DFT results

crystal, case, method, remark, "E(-1/-2) − E_V, with E_V of amorphous In₂O₃ [eV]"
an In vacancy near the interface of amorphous HfO2 on amorphous In2O3, 3.0 Å into the amorphous In2O3 from interface 1, HISS, one site in one model; one charge is only metastable; the glass itself may hold the carrier; includes a wider rearrangement of the stack; the same calculation in HSE06 missed its lab check, 3.12